dissociation of adsorbed CH₃CH₂CHCH₂ into adsorbed CH₃CH₂CHCH and an adsorbed H atom on Si-terminated PtSi(011) (axes b < a < c); RPBE//rev-vdW-DF2; activation barrier relative to the adsorbed reactant 1.72 eV; transition-state energy relative to the gas-phase reactant 0.74 eV
surface decomposition of CH₂CHCCH* to CHCHCCH* + H* on the Al termination of θ-CuAl₂(001); optB88-vdW//rev-vdW-DF2 (remark: the same calculation in rev-vdW-DF2 missed its lab check); activation barrier relative to the adsorbed reactant 0.94 eV; transition-state energy relative to the gas-phase reactant -1.77 eV
the reaction MoO(C6H6)* → Mo(C6H6)* + O* on Mo(111); optB88-vdW//rev-vdW-DF2 (remark: the same calculation in rev-vdW-DF2 missed its lab check); activation barrier relative to the adsorbed reactant 0.71 eV
the reaction NH3* → NH2* + H* on Ru(0001) precovered with 1.3 PhEt per nm², 1.59 nm² cell, PhEt: ethylbenzene; RPBE//rev-vdW-DF2; activation barrier relative to the adsorbed reactant 1.67 eV; reverse barrier referenced to the products adsorbed separately 1.68 eV; transition-state energy relative to the gas-phase reactant 1.24 eV
reaction CH3N* → CH2N* + H* on Si-terminated ZrSi2(021) (axes c < a < b); rev-vdW-DF2 (remark: this method missed its lab check); activation barrier relative to the adsorbed reactant 0.86 eV
the reaction cyclo[CH(SiI2)CHCHCHCH]* → (Cp)* + SiI2* on Si-terminated C54-TiSi2(111); r²SCAN+rVV10//rev-vdW-DF2 (remark: the same calculation in rev-vdW-DF2 missed its lab check); activation barrier relative to the adsorbed reactant 0.42 eV
CoH(PF₃)₂* dissociation to CoH(PF₃)* + PF₃* on CoSi₂(111)-Si; optB88-vdW//rev-vdW-DF2 (remark: the same calculation in rev-vdW-DF2 missed its lab check); activation barrier relative to the adsorbed reactant 0.65 eV
the reaction Ta(CH3)2* → Ta(CH3)* + CH3* on N-terminated ε-TaN(10-11); RPBE//rev-vdW-DF2; activation barrier relative to the adsorbed reactant 0.77 eV
splitting of chemisorbed SiHCl into adsorbed SiH and a chlorine adatom on Si-terminated Mo₃Si(110); r²SCAN+rVV10//rev-vdW-DF2 (remark: the same calculation in rev-vdW-DF2 missed its lab check); activation barrier relative to the adsorbed reactant 0.58 eV
reaction cyclo[CH2CHCHCHCHCH]* → C6H6* + H* on Si-terminated tetragonal MoSi2(112); optB88-vdW//rev-vdW-DF2 (remark: the same calculation in rev-vdW-DF2 missed its lab check); activation barrier relative to the adsorbed reactant 0.73 eV
cyclo[C(CH₂)CHCHCHCH]* → cyclo[C(CH₂)CCHCHCH]* + H* on Al/Sc-terminated Al₃Sc(111); RPBE//rev-vdW-DF2; activation barrier relative to the adsorbed reactant 1.63 eV; transition-state energy relative to the gas-phase reactant 0.42 eV
the reaction Hf(NH3)CpCl2* → Hf(NH3)CpCl* + Cl* on Hf/N-terminated HfN(100); r²SCAN+rVV10//rev-vdW-DF2 (remark: the same calculation in rev-vdW-DF2 missed its lab check; the program warned about an electronic state); activation barrier relative to the adsorbed reactant 0.35 eV